First-principles data

## HfZrO4 (space group Pc), Mg on Hf's site next to Ti on Hf's site, an ordered alloy, in its lowest form at each charge
DD-r2SCAN results
remark: not checked against measurements
lowest principal value of the elastic dipole (positive if it expands the crystal) (charge -2, Fermi level at the valence band top): -5.1 eV
middle principal value of the elastic dipole (positive if it expands the crystal) (charge -2, Fermi level at the valence band top): 0.3 eV
highest principal value of the elastic dipole (positive if it expands the crystal) (charge -2, Fermi level at the valence band top): 1.1 eV